DFT (r2SCAN) predicts that Cu at the Σ3 (111)[1-10] symmetric tilt grain boundary (coherent twin) in fcc Al (substituting for Al, 2.89 solute atoms per nm²) (remark: the solute's site lies off the boundary plane) has a shortest Cu–Al interatomic distance of 2.76 Å and an expansion normal to the boundary relative to the clean boundary of -0.03 Å.